a free-standing HfO2 slab (parent phase: polar orthorhombic Pca21, orientation: (001), cation layers: 6) (substitutional N (positive side) and F (negative side) on O sites, 1 of each per 26 Å², polar c-axis) was studied in r2SCAN+rVV10 (remark: not checked against measurements), where its mean bond length of N bound to 4 cations (inside the film) equals 2.13 Å and its mean Bader charge of N bound to 4 cations (inside the film) equals -1.64 e.
Within ωB97M-V/SMD//B3LYP-D4 with no outer waters, [Cu(C4H4O6)(H2O)3](aq) (octahedral, doublet, ligand bound by 1 alcohol OH and 2 carboxyl O, protonated at alcohol O and coordinated alcohol O; ligand, in any protonation state: L-tartrate) is found to have a lowest Cu–O(carboxyl) Wiberg bond index of 0.22, a WBI_max for Cu–O(carboxyl) of 0.24, a Wiberg bond order from Cu to the ligand's alcohol OH of 0.05, a smallest Wiberg bond order among the Cu–OH2 bonds of 0.07 and a highest Wiberg bond index (WBI) between Cu and a coordinated water molecule of 0.16.
A free-standing 0.67 nm thick (110) film of Rh (rhodium metal) (space group Fm-3m, no. 225) (5-atomic-layer slab, ordered N adsorption on the top side at a coverage of 9.8 × 10¹⁴ atoms/cm², conduction along [1-10] at 300 K) was studied in r²SCAN (remark: not checked against measurements; magnetic here, unlike the bulk, perhaps spuriously; functionals differ widely on its moments), where its G_ball/W equals 11.8 G₀/nm, its Sharvin conductance per unit area equals 1.36 ×10¹⁵ S/m², its ballistic conductance per unit area relative to bulk equals 0.586, its fraction of bulk conductivity at the same constant scattering time equals 0.371, its majority-spin ballistic conductance fraction G_maj/(G_maj + G_min) equals 52 % and its ballistic conductance relative to the clean film along the same crystal direction equals 0.877.
an adlayer of CH3C on Al/Rh-terminated RhAl(110) (1.01 nm² cell) was studied in RPBE//rev-vdW-DF2 (remark: not checked against measurements), where its mean energy of formation per adsorbate from CH4(g) and H2(g) at 7.9 per nm² equals 3.37 eV, its mean energy of formation per adsorbate from CH4(g) and H2(g) at 8.9 per nm² equals 3.54 eV and its mean energy of formation per adsorbate from CH4(g) and H2(g) at 9.9 per nm² equals 3.67 eV.
Within DD-r2SCAN, a Zn-on-Si substitution (ZnSi) in alpha-quartz silica (spin magnetic moments of 1 and 0 μB in charge states +1 and 0, respectively, metastable in charge state +1) (remark: it has rearranged away from the named sites; the same atoms are lower as another defect; such values missed their lab check) is found to have a vertical photoluminescence energy for electron capture at charge +1 of 5.99 eV, a vertical electron photoionization energy of the defect in charge state 0 of 9.58 eV, a vertical PL energy, valence band hole captured by the defect at q = 0 of 1.00 eV and an E_abs for hole photoemission to the valence band from q = +1 (vertical) of 4.59 eV.
Vanadium on a lattice site in diamond cubic silicon (defect density 1e20 cm-3, -1 charge state, 2 unpaired spins, electron-phonon scattering not included) was studied in PBEsol (partly with r2SCAN force constants) + T-matrix and Boltzmann transport (remark: the same calculation in r2SCAN missed its lab check on dopants that give free carriers; leaves out scattering by the defect's spin or reorientation; from a small supercell, whose images affect the defect strongly), where its mean phonon-defect scattering rate τ⁻¹ at 1 THz from the force-constant perturbation VK alone equals 0.31 ns⁻¹, its mean phonon-defect scattering rate τ⁻¹ at 1.5 THz from the force-constant perturbation VK alone equals 1.8 ns⁻¹, its mean phonon-defect scattering rate τ⁻¹ at 2 THz from the force-constant perturbation VK alone equals 7.5 ns⁻¹, its mean phonon-defect scattering rate τ⁻¹ at 3 THz from the force-constant perturbation VK alone equals 280 ns⁻¹, its mean phonon-defect scattering rate τ⁻¹ at 4 THz from the force-constant perturbation VK alone equals 150 ns⁻¹ and its mean phonon-defect scattering rate τ⁻¹ at 6 THz from the force-constant perturbation VK alone equals 100 ns⁻¹.
N on B's site in BN (space group F-43m) (in its lowest form at each charge) was studied in r²SCAN (remark: not checked against measurements), where its minimum principal component of the elastic dipole tensor, charge state +1, Fermi level at the valence band maximum (positive for expansion) equals -3.6 eV, its intermediate principal value of the elastic dipole tensor (positive = expansive) for charge state +1, Fermi level at the VBM equals -3.6 eV and its P_max(q = +1, EF = E_VBM), largest eigenvalue of the elastic dipole tensor (positive = expansion) equals 18.9 eV.
Within r2SCAN+rVV10, ZnMe2 adsorbed on bare α-Al2O3(0001) (non-dissociative adsorption, θ = 0.73 nm⁻²) (remark: at best metastable, as a reacted form is lower in r2SCAN+rVV10) is found to have a shortest interfacial C-Al bond, adsorbate C to substrate Al of 2.22 Å and a largest change in Zn-C bond length on adsorption of 0.018 Å.
TlAu3Rb2 (space group Pmma, no. 51) (structure optimized with r2SCAN, axes chosen so that c > b > a) was studied in PBEsol, where its areal ballistic conductance for transport normal to the (001) plane equals 0.0730 ×10¹⁵ S/m², its areal ballistic conductance for transport normal to the (100) plane equals 0.106 ×10¹⁵ S/m², its areal ballistic conductance for transport normal to the (010) plane equals 0.0696 ×10¹⁵ S/m², its areal ballistic conductance for transport normal to the (110) plane equals 0.0971 ×10¹⁵ S/m², its areal ballistic conductance for transport normal to the (101) plane equals 0.0982 ×10¹⁵ S/m² and its areal ballistic conductance for transport normal to the (011) plane equals 0.0693 ×10¹⁵ S/m².
An F atom (in C4F5; bonded to C; F-C 1.42 Å; one of 4 alike) of reacted hexafluorobutadiene (split into C4F5 (on Ni and Si) and F (on Si)) on clean (010) face of orthorhombic NiSi (Pnma, shortest axis b) (adsorption density 0.89 nm⁻²) was studied in PBEsol ΔSCF on r2SCAN+rVV10 geometries (remark: not checked against measurements; the thin slab distorts; the surface is metastable, as it has a lower form; other products may be lower), where its core-level shift (CLS) of F 1s, after addition of the surface's pre-adsorption work function, with respect to F bonded to C and 1.31 Å from its heavy neighbour in the free C4F6 molecule equals -4.23 eV.
Within ωB97M-V//ωB97X-D3(BJ), the gas-phase dissociative ionization e⁻ + TeH(NEtMe) → Te(NEtMe) + H⁺ + 2 e⁻ (remark: not checked against measurements) is found to have a thermochemical threshold at 0 K of 15.97 eV.
the OH⁻ + Bi(OH)2 fragmentation channel in DEA to gaseous Bi(OH)3 was studied in CCSD(T)//ωB97X-D3(BJ) (remark: not checked against measurements), where its thermochemical threshold at 0 K equals 1.64 eV.
Within transition-state theory on r2SCAN-D4//PBE0-D3(BJ), the gas-phase reaction SiH3(NEt2) → SiH2 + HNEt2 (remark: not checked against measurements; the saddle lies below the separated products) is found to have a log10 of the high-pressure-limit unimolecular rate constant k∞ in s⁻¹ at 200 °C of -15.0, a log10 of the high-pressure-limit unimolecular rate constant k∞ in s⁻¹ at 300 °C of -10.1 and a log10 of the high-pressure-limit unimolecular rate constant k∞ in s⁻¹ at 400 °C of -6.5.
gaseous RhMe(CO)3 (name: tricarbonyl(methyl)rhodium) was studied in r2SCAN-D4//ωB97X-D3(BJ) (remark: not checked against measurements), where its vertical IP equals 8.50 eV, its adiabatic ionization energy equals 8.42 eV, its vertical EA equals 1.00 eV, its AEA equals 1.27 eV and its anion VDE equals 1.34 eV.
the gas-phase ion-pair formation e⁻ + Mo(allyl)(CO) → Mo(allyl)⁻ + CO⁺ + e⁻ was studied in r2SCAN-D4//ωB97X-D3(BJ) (remark: not checked against measurements; a ground state's spin is unsure), where its thermochemical threshold at 0 K equals 15.02 eV.
Within r2SCAN-D4//ωB97X-D3(BJ), the prereactive complex in the gas-phase abstraction reaction of H atoms with RhCl3 forming RhCl2 and HCl (spin-1/2 state) (remark: not checked against measurements; a ground state's spin is unsure) is found to have an enthalpy relative to the separated reactants at 298 K of -275.3 kJ/mol.